Q: What does r2SCAN+rVV10 give for HNMe2 adsorbed on hydroxylated monoclinic HfO2(-111), with 2.3 terminal OH and 2.3 bridging OH per nm² (coverage 0.76 per nm², intact)?
A: The minimum N-Hf distance between adsorbate N and surface Hf is 2.43 angstrom, the minimum H-bond length, adsorbate N-H···O (H···acceptor distance) is 1.88 angstrom, the largest change in d(C–N) from the free to the adsorbed molecule is 0.021 angstrom and the largest change in d(N–H) from the free to the adsorbed molecule is 0.018 angstrom.

Q: What does rev-vdW-DF2 give for Si-terminated HfSi(210) (lattice constants b < c < a) with adsorbed CH3NH2?
A: The nearest surface Hf distance from adsorbate N is 2.36 angstrom, the length of the C–H bond in the adsorbed state is 1.10 angstrom, the length of the C–N bond in the adsorbed state is 1.48 angstrom and the r_max(N–H), adsorbate-internal bonds is 1.03 angstrom.

Task: estimate the rev-vdW-DF2 result for atomic N adsorbed on Hf/N-terminated HfN(100) (remark: the program warned about an electronic state).
Answer: nearest surface Hf distance from adsorbate N 2.00 angstrom